Simulation summary

1. third intermediate in the aqueous cleavage of the Si-O bond of SiF3-OSi(OH)3 (a cluster model of SiO2) by water (helped by acetic acid), 3 further explicit waters, etchant at 1 mol/L, associative path; at this point: adduct: ωB97M-V/SMD//B3LYP-D4 Si-O Wiberg bond order (bond to the leaving group) 0.34, intrinsic atomic orbital charge on the central Si 1.97 e, intrinsic atomic orbital charge on the leaving O -0.85 e
2. aqueous acid-hydrolysis intermediate for Si-O bond cleavage in the SiO2 cluster model Si(OSiH3)2(OH)-OH with H3O⁺, 3 further explicit waters, etchant at 1 mol/L, associative path; at this point: adduct: ωB97M-V/SMD//B3LYP-D4 Si-O Wiberg bond order (bond to the leaving group) 0.37, intrinsic atomic orbital charge on the central Si 1.90 e, intrinsic atomic orbital charge on the leaving O -0.69 e
3. second transition state in the aqueous cleavage of the Si-O bond of Si(C(CH3)3)(OH)2-OSiH3 (a cluster model of a low-k film or a silane's monolayer) by water (helped by H3PO4), 3 further explicit waters, etchant at 1 mol/L, associative path; at this point: Si-O breaks and H transfer: ωB97M-V/SMD//B3LYP-D4 (remark: a structure keeps a stray imaginary mode) Si-O Wiberg bond order (bond to the leaving group) 0.31, intrinsic atomic orbital charge on the central Si 1.74 e, intrinsic atomic orbital charge on the leaving O -0.83 e
4. first transition state in the aqueous cleavage of the Si-O bond of Si(NH2)3-OSiH3 (a cluster model of silicon oxynitride) by H2F3⁻, 3 further explicit waters, etchant at 1 mol/L, associative path; at this point: Si-F forms and H transfer: ωB97M-V/SMD//B3LYP-D4 Si-O Wiberg bond order (bond to the leaving group) 0.74, intrinsic atomic orbital charge on the central Si 1.83 e, intrinsic atomic orbital charge on the leaving O -1.01 e, Si-F Wiberg bond order (forming bond) 0.08
5. first transition state in the aqueous cleavage of the Si-O bond of Si(CH3)3-OH (a cluster model of a low-k organosilicate) by water (helped by H3PO4), 3 further explicit waters, etchant at 1 mol/L, associative path; at this point: Si-O forms and H transfer: ωB97M-V/SMD//B3LYP-D4 Si-O Wiberg bond order (bond to the leaving group) 0.45, intrinsic atomic orbital charge on the central Si 1.52 e, intrinsic atomic orbital charge on the leaving O -0.71 e, Si-O Wiberg bond order (forming bond) 0.20
6. fourth transition state in the aqueous cleavage of the Si-O bond of Si(CF3)(OH)2-OSiH3 (a cluster model of a low-k film or a silane's monolayer) by water (helped by H3PO4), 3 further explicit waters, etchant at 1 mol/L, associative path; at this point: Si-O breaks: ωB97M-V/SMD//B3LYP-D4 Si-O Wiberg bond order (bond to the leaving group) 0.18, intrinsic atomic orbital charge on the central Si 1.75 e, intrinsic atomic orbital charge on the leaving O -0.87 e
7. intermediate that forms when the F⁻ ion cleaves the Si–O bond of an aqueous Si(OSiH3)(OH)2-OSiH3 cluster representing SiO2, 6 further explicit waters, etchant at 1 mol/L, associative path; at this point: adduct: ωB97M-V/SMD//B3LYP-D4 Si-O Wiberg bond order (bond to the leaving group) 0.52, intrinsic atomic orbital charge on the central Si 1.89 e, intrinsic atomic orbital charge on the leaving O -1.02 e, Si-F Wiberg bond order (new bond) 0.48
8. third transition state in the aqueous cleavage of the Si-O bond of Si(NH2)3-OSiH3 (a cluster model of silicon oxynitride) by HF with H3PO4, 3 further explicit waters, etchant at 1 mol/L, its parts already together, associative path; at this point: H transfer: ωB97M-V/SMD//B3LYP-D4 Si-O Wiberg bond order (bond to the leaving group) 0.74, intrinsic atomic orbital charge on the central Si 1.90 e, intrinsic atomic orbital charge on the leaving O -1.01 e